Simulation summary

Crystal  Symmetry  Theory  Lowest optical-branch frequency at the BZ center (negative for an imaginary mode) [cm^-1]
CsAgS3  C2/c  DFT (PBEsol)  33.43